{"compound": "GaN", "system": "Fe–Li defect pair (Fe(Ga)–Li(Ga)), charge -2, spin 5/2, about Cs symmetry, nucleus: Ga with 4 N at 1.93 to 1.96 Å, 3.21 Å from the atom with the most spin, mean of 2 alike", "method": "r²SCAN on HSE06 geometries", "remark": "the isotropic part lacks core polarization; in a test radical the isotropic part was over 25% off the all-electron value", "isotropic hyperfine parameter a(⁶⁹Ga) [MHz]": 8.94, "b(⁶⁹Ga) (axial hf term, A∥ = a + 2b) [MHz]": 0.87}
{"compound": "Cu2O", "space_group": "Pn-3m", "system": "Zn on Cu's site next to a vacancy of O, charge +1, atom: Cu with 1 O at 1.93 Å, 2 Cu at 2.42 to 2.43 Å and 1 Zn at 2.48 Å, 1.5 Å from the defect", "method": "HSE06 ΔSCF on r²SCAN geometries", "remark": "such values missed their lab check, which had only other elements", "Cu 2p XPS chemical shift relative to the defect-free host [eV]": 0.89}
{"compound": "the reaction Si3H8* → SiH3SiH2SiH2* + H* on Si-terminated tetragonal WSi2(112) precovered with 9.6 Si per nm²", "system": "1.24 nm² cell", "method": "harmonic transition-state theory on optB88-vdW//rev-vdW-DF2", "remark": "the same calculation in rev-vdW-DF2 missed its lab check on clean surfaces' barriers; the surface itself rearranges", "log10 of the reverse rate constant in s⁻¹ at 300 °C, per site at unit coverages": 2.5}
{"compound": "bixbyite In2O3", "system": "Hf–N defect pair (Hf(In)–N(O)), most stable configuration of each charge state", "method": "HSE06", "remark": "the pair may not be bound; the supercell may bias an open shell's anisotropy; not checked against measurements", "(+1/0) charge transition level above the VBM at -1.5% hydrostatic volume change [eV]": 1.443, "(+1/0) charge transition level above the VBM at +1.5% hydrostatic volume change [eV]": 1.474, "(+1/0) charge transition level above the VBM at +1% strain under uniaxial stress along [110], most favorable defect orientation [eV]": 1.471}
{"compound": "V_Si-4H complex near the Si4O5N2/Si(001) interface", "system": "1.0 Å deep in Si, measured from interface 1", "method": "HSE06", "remark": "one site in one model; not checked against measurements", "binding energy (positive if bound) relative to 4 separate atoms of interstitial H 5.5 Å into the Si (Fermi level at the VBM of Si) [eV]": 5.08, "binding energy (positive if bound) relative to 4 separate atoms of interstitial H 5.5 Å into the Si (Fermi level at mid-gap of Si) [eV]": 7.73, "binding energy (positive if bound) relative to 4 separate atoms of interstitial H 5.5 Å into the Si (Fermi level at the CBM of Si) [eV]": 7.64}
{"compound": "short-circuited Pt(001)/PbZr0.5Ti0.5O3(001)/Pt(001) capacitor with a tetragonal P4mm film", "system": "16 cation planes thick, ending in (Zr,Ti)O2 below and PbO above, ordered alloy, fcc Pt strained to fit the film, abrupt single-domain model, polarized away from the top interface, planes counted from the interface that the polarization points away from", "method": "r²SCAN+rVV10", "remark": "not checked against measurements", "out-of-plane polar cation–anion displacement in cation layer 1 [angstrom]": 0.48, "out-of-plane polar cation–anion displacement in cation layer 2 [angstrom]": 0.30, "out-of-plane polar cation–anion displacement in cation layer 3 [angstrom]": 0.42, "out-of-plane polar cation–anion displacement in cation layer 4 [angstrom]": 0.32, "out-of-plane polar cation–anion displacement in cation layer 5 [angstrom]": 0.43, "out-of-plane polar cation–anion displacement in cation layer 6 [angstrom]": 0.32}
{"compound": "parallel MoSi2N4 bilayer sliding from AbBcBbA BcCaCcB to AbBcBbA CaAbAaC stacking", "system": "-4% equibiaxial strain, bottom-up stacking notation, uppercase anions", "method": "optB86b-vdW", "remark": "not checked against measurements", "fixed lattice constant (a = (1 + ε)a_monolayer at the applied strain ε) [angstrom]": 2.787, "change in the electrostatic potential step (top vacuum minus bottom vacuum) [mV]": -170.2, "switchable out-of-plane polarization P_2D (half the absolute change in dipole per area) [pC/m]": 0.753, "maximum shear stress along the interlayer sliding path [MPa]": 386, "monolayer 2D elastic constant C11 [N/m]": 674.5, "monolayer 2D elastic constant C12 [N/m]": 230.6}
{"compound": "HfO2 + 3.12 at.% Mg + 6.25 at.% Ta (cation basis), orthorhombic Pbca, antipolar", "system": "zero external stress, random alloy modelled by one Hf29Ta2MgO64 SQS", "method": "HSE06 on r²SCAN+rVV10 geometries", "remark": "not checked against measurements", "top of the occupied states relative to that of the polar Pca2_1 phase, anion-aligned [eV]": -0.07, "anion-aligned conduction band edge, with the polar Pca21 phase's conduction band edge as zero [eV]": -0.05}
{"compound": "pristine (110) face of RuO2", "system": "ordered monolayer of the carboxylic acid C19H38O2 (R-COOH → RCOO* + H*, R = octadecyl, H* on a surface anion), coverage 5.1 molecules nm⁻², 2 per surface cell", "method": "rev-vdW-DF2", "remark": "r2SCAN+rVV10's magnetism here may be an artefact; not every molecule is bonded to the surface; protons moved, so the layer isn't quite the equation's product; without spin, though the layer may be magnetic", "number of tail bonds in the gauche conformation [per cell]": 0, "average number of bonds to the surface [per molecule]": 1, "average O(molecule)–Ru(surface) bond distance [angstrom]": 2.08}
{"compound": "Mg at the Σ11 (332)[1-10] symmetric tilt grain boundary in fcc Al", "system": "substituting for Al, 2.67 solute atoms per nm²", "method": "r2SCAN", "minimum Mg–Mg separation [angstrom]": 2.82, "d_min(Mg-Al) [angstrom]": 2.91, "grain boundary expansion relative to the clean boundary, measured along the boundary normal [angstrom]": 0.07}
{"compound": "amorphous ternary oxide containing indium and zinc in a mole ratio of 5 to 1", "system": "Zn atom (bonded to 4 O at 1.85 to 2.07 Å), pristine, quenched model 4", "method": "LAK on r²SCAN geometries", "remark": "such values missed their lab check; a learned potential made the glass", "nuclear quadrupole coupling constant C_Q of ⁶⁷Zn [MHz]": -26.0}
{"compound": "m-HfO2(-111) chlorinated to 9.2 Cl per nm²", "system": "ligand transfer Cl* + H(Me2amd) → Me2amd* + HCl (Me2amd = N,N'-dimethylacetamidinate), which hands Me2amd to a top Hf atom (originally bonded to 4 O and 3 Cl), periodic surface cell, 1.31 nm² in area", "method": "r²SCAN+rVV10", "remark": "a far lower form of the product probably exists; a surface atom is also pulled from its site; includes the strain of a crowded layer; the product has a lower form", "product-state length of the new N-Hf bond [angstrom]": 2.16}
{"compound": "α-cristobalite SiO2(101) with 4.9 single silanols per nm²", "system": "reaction O-H* + SbBr3 → O-SbBr2* + HBr (first ligand exchange), 1.63 nm² cell", "method": "HSE06-D3(BJ)//r²SCAN+rVV10", "remark": "r2SCAN+rVV10 missed its lab check on barriers; a higher saddle may lie on the way", "forward reaction barrier from the adsorbed state [eV]": 0.90, "ΔE‡ measured from the infinitely separated reactants [eV]": 0.00, "E_a,rev (from adsorbed products) [eV]": 0.36, "overall energy barrier including desorption (largest rise from any state to a later one) [eV]": 1.14}
{"compound": "TaB2", "space_group": "P6/mmm, no. 191", "system": "Pd at the Ta position (Pd(Ta))", "method": "PBEsol on r²SCAN geometries", "remark": "not checked against measurements", "Pd impurity formation energy, referenced to bulk Pd and bulk Ta [eV]": 2.50}
{"compound": "cyclo[CH2CHCHCHCHCHCHCH]* → cyclo[CHCHCHCHCHCHCHCH]* + H* on the Al/Cu-terminated η2-CuAl(001) surface (axes b < c < a)", "method": "harmonic transition-state theory on rev-vdW-DF2", "remark": "this method missed its lab check on barriers", "log10 of the forward rate coefficient in s⁻¹ at 200 °C": 5.6, "log10 of the forward rate coefficient in s⁻¹ at 300 °C": 7.0, "log10 of the forward rate coefficient in s⁻¹ at 400 °C": 8.1, "log10 of the reverse rate constant in s⁻¹ at 300 °C, per site at unit coverages": 4.1}
{"compound": "the gas-phase dissociative ionization e⁻ + AlCl(NMe2)2 → Al(NMe2)2 + Cl⁺ + 2 e⁻", "method": "CCSD(T)//ωB97X-D3(BJ)", "remark": "not checked against measurements", "thermodynamic threshold (T = 0 K) [eV]": 18.14}
{"compound": "ZnO", "system": "S–vacancy defect pair (S(O)–V(Zn)), charge +1, spin 1/2, about C1 symmetry, nucleus: Zn with 3 O at 1.95 to 1.96 Å and 1 S at 2.42 Å, 2.42 Å from the atom with the most spin", "method": "DD-PBE0 on HSE06 geometries", "eQV_zz/h (⁶⁷Zn) [MHz]": 23.7, "Voronoi atomic spin population ρ [electrons]": 0.009}
{"compound": "bare Mo(110)", "system": "loss peak (mostly the antisymmetric C-H stretch of CH3 bonded to N) in the infrared difference spectrum (after less before, reacting groups only, field normal to the surface, 20 cm-1 line width) of the step NMe2* → MeN=CH2* + H* (earlier: NMe2 is adsorbed alone), 1.1 nm² cell", "method": "r²SCAN+rVV10", "remark": "not checked against measurements; the product may have lower forms", "IR band strength lost per cell, taken as that of one line with the same peak amplitude [km/mol]": 1.9}
{"compound": "zinc-blende ZnS", "system": "Mo at the Zn position (Mo(Zn))", "method": "r2SCAN", "Mo–S nearest-neighbour bond length for charge +2 [angstrom]": 2.33, "displacement of Mo from the lattice site in charge state +2 [angstrom]": 0.05, "Mo–S nearest-neighbour bond length for charge -2 [angstrom]": 2.44, "displacement of Mo from the lattice site in charge state -2 [angstrom]": 0.41}
{"compound": "cubic Sc2O3", "system": "N at the O position (N(O)), total magnetic moment 0 μB for q = +1 and 1 μB for q = 0", "method": "HISS", "mass-weighted structural difference ΔQ = (Σ m_i ΔR_i²)^½ between charge states +1 and 0 [amu^½ Å]": 4.36, "largest atom displacement on changing charge state, +1/0 [angstrom]": 0.74}
{"compound": "amorphous 2:3:1 indium-gallium-zinc oxide", "system": "Zn atom (bonded to 4 O; 3.07 Å from the defect) at an O vacancy holding one H (charge -1; as H on metal; the missing O was bonded to 2 In and 1 Ga; nearest metals In at 1.6 Å, Ga at 2.4 Å, In at 2.4 Å, Ga at 2.8 Å and Zn at 3.1 Å)", "method": "LAK on r²SCAN geometries", "remark": "such values missed their lab check; a learned potential made the glass; metals trap two of the electrons, and in HSE06 such forms are almost never as stable as charge +1", "nuclear quadrupole coupling constant C_Q of ⁶⁷Zn [MHz]": 32.0}
{"compound": "Si diffusion along the Σ3 (112)[1-10] symmetric tilt grain boundary in fcc Cu", "method": "RPBE", "remark": "the same calculation in r2SCAN missed its lab check", "energy of the segregated solute minus that at its most stable site in bulk Cu [eV]": -0.16}
{"compound": "amorphous 1:2:1 indium-gallium-zinc oxide", "system": "Ga atom (bonded to 4 O at 1.82 to 1.89 Å) (the 3rd highest in coupling of 3 such), pristine, quenched model 6", "method": "r²SCAN with semicore states", "remark": "such values missed their lab check; a learned potential made the glass", "NQCC C_Q for Ga-71 [MHz]": -16.4}
{"compound": "amorphous ternary oxide containing gallium and zinc in a mole ratio of 1 to 1", "system": "O atom (bonded to 1 Ga and 2 Zn; 3.08 Å from the defect) at an O vacancy (charge 0; the missing O was bonded to 1 Ga and 3 Zn; nearest metals Zn at 1.6 Å, Ga at 1.6 Å, Zn at 1.8 Å, Ga at 3.0 Å and Zn at 3.0 Å)", "method": "r2SCAN", "remark": "such values missed their lab check; a learned potential made the glass", "¹⁷O NMR quadrupolar coupling parameter C_Q [MHz]": -5.89, "η (EFG)": 0.77}
{"compound": "4H-SiC", "system": "interstitial Pt (Pt(i)), 4H polytype, charge -1, spin 1/2, about C1 symmetry, nucleus: Si with 4 C at 1.84 to 1.89 Å, 2.98 Å from the atom with the most spin", "method": "PBEsol on HSE06 geometries", "Voronoi atomic spin population ρ [electrons]": 0.015}
{"compound": "Pt_4 on W(110)-(2×1)-O (0.5 ML, threefold hollow sites)", "system": "minimum-energy surface-parallel geometry", "method": "r²SCAN+rVV10", "shortest Pt-Pt distance in the cluster [angstrom]": 2.43, "min. distance to a surface oxygen atom [angstrom]": 2.32, "net Bader charge of the cluster [e]": -1.30, "net spin magnetisation of the cluster by Hirshfeld partitioning [μ_B]": 0.0, "energy to detach the cluster from the support with its shape held frozen (positive if bound) [eV]": 12.54}
{"compound": "encounter complex in the gas-phase protolytic reaction of WBr4F with HF yielding WBr3F2 and HBr", "system": "multiplicity: doublet", "method": "ωB97X-D3(BJ)", "hydrogen–bromine distance for the bond that the reaction forms [angstrom]": 2.46, "H–Br Mayer BO (bond made in the reaction)": 0.06}
{"compound": "near-interface As vacancy in Al2O3/In0.5Ga0.5As(110)", "system": "d = 7.1 Å from interface 1 on the In0.5Ga0.5As side, upper In0.5Ga0.5As (110) face contacting Al2O3, 2×Ga + 2×In coordination", "method": "HSE06", "remark": "one site in one model; one charge is only metastable; includes a wider rearrangement of the stack; this method missed its lab check", "-1/-3 trap level above the valence band edge of amorphous Al2O3 [eV]": 5.11, "E_c − E(-1/-3), amorphous Al2O3 [eV]": 0.33, "(-2/-3) charge transition level above the VBM of In0.5Ga0.5As [eV]": 1.02, "depth of the (-2/-3) level below the In0.5Ga0.5As conduction band minimum [eV]": -0.50, "-2/-3 trap level above the valence band edge of amorphous Al2O3 [eV]": 5.05, "E_c − E(-2/-3), amorphous Al2O3 [eV]": 0.39}
{"compound": "Co solute at the fcc Ir Σ3 (112)[1-10] STGB", "system": "taking the place of iridium atoms, 1.38 solute atoms per square nanometre", "method": "PBEsol + Landauer transport", "remark": "the same calculation in r2SCAN missed its lab check on pure metals' clean boundaries; what a magnetic solute adds depends strongly on the functional; may not be converged", "excess specific resistance relative to the clean boundary [fΩ m²]": 0.032, "RA product [fΩ m²]": 0.595, "1 − T̄ (T̄ = mean electron transmission probability) [%]": 54.5, "ballistic Landauer conductance per unit area [×10¹⁵ S/m²]": 0.9162}
{"compound": "zinc-blende BN", "system": "C–H defect pair (C(N)–H(i)), charge -1, spin 1/2, about Cs symmetry, nucleus: N with 4 B at 1.55 to 1.56 Å, 3.61 Å from the atom with the most spin, mean of 2 alike", "method": "PBEsol on HSE06 geometries", "remark": "this charge is never the stable one", "a_iso(¹⁴N) [MHz]": 18.0, "axial part b of the ¹⁴N hyperfine interaction (A∥ = a_iso + 2b) [MHz]": 0.34, "C_Q(¹⁴N) [MHz]": -0.22, "Voronoi atomic spin population ρ [electrons]": 0.011}
{"compound": "HfSiO4", "space_group": "I41/amd, no. 141", "system": "F–Y defect pair (F(O)–Y(Hf)), charge 0, atom: Y with 7 O at 2.15 to 2.39 Å and 1 F at 2.32 Å, part of the defect", "method": "PBEsol ΔSCF on r²SCAN geometries", "remark": "such values missed their lab check, which had only other elements", "Y 3d binding energy minus that of yttrium substituting for hafnium in charge state -1 [eV]": 0.61}
{"compound": "amorphous ternary oxide containing indium and gallium in a mole ratio of 3 to 1", "system": "13 O atoms (those within 4 Å of the defect) at an O vacancy (charge 0; the missing O was bonded to 4 In; nearest metals In at 1.8 Å, In at 2.0 Å, In at 2.4 Å, In at 2.6 Å and In at 3.3 Å)", "method": "r2SCAN", "remark": "not checked against measurements; a learned potential made the glass; it may ionize in a larger cell", "initial-state ⟨E_B(defect) − E_B(no defect)⟩ for the O 1s level of the same atoms [eV]": 0.10}